| formula | space group | case | functional | conduction band minimum below the vacuum level [eV] |
|---|---|---|---|---|
| Zn2Ge3O8 | P4332 | (100) surface, ending in half a plane of Zn over Ge3O8, 2 Zn, Ge3O8, 2 Zn, Ge3O8 and 2 Zn, from the bulk band edges | HSE06 | 4.23 |
| Sn2Se3 | Pnma | (100)-oriented surface, Sn (out of SnSe) termination above Se (out of SnSe), Se, Sn (out of SnSe), Se (out of SnSe) and SnSe, from the bulk band edges | r2SCAN+rVV10 | 4.37 |
| HgCd2Te2Se | Cmc2_1 | (100)-oriented surface, Te termination above Cd, from the bulk band edges | r2SCAN+rVV10 | 4.77 |
| Mg3In2Se6 | R3 | (11-20) surface, ending in In2Se3 over Mg2Se2, from the bulk band edges | r2SCAN+rVV10 | 4.65 |
| Hg3ZnS4 | P-43m | (110) surface, ending in S over 2 Hg, from the bulk band edges | r2SCAN+rVV10 | 5.60 |
| PaCl5 | C2/c | (110)-oriented surface, Cl termination above Cl and Cl, from the bulk band edges | HSE06 | 5.03 |
| Ag2In2Te3S | C2 | (110) surface, ending in Ag over Te, from the bulk band edges | r2SCAN+rVV10 | 4.70 |
| BaCu2SnSeS3 | P1 | (110)-oriented surface, S termination above S and Cu, from the bulk band edges | r2SCAN+rVV10 | 4.24 |
| BiCuPdS3 | P2_12_12_1 | (010)-oriented surface, BiCuPdS3 termination above BiCuPdS3, pattern: 1 of 2 that end so, from the bulk band edges | HSE06 | 4.48 |
| Hf7ZrO16 | I-4m2 | (112)-oriented surface, a half-occupied layer of O termination above a half-occupied layer of Hf, a half-occupied layer of O and 4 O, from the bulk band edges | HSE06 | 1.22 |
| AgAlTeS | I2_12_12_1 | (011)-oriented surface, S termination above Al, from the bulk band edges | HSE06 | 4.21 |
| MgCdO2 | R-3m | (10-17)-oriented surface, a half-occupied layer of O termination above Mg, from the bulk band edges | HSE06 | 3.51 |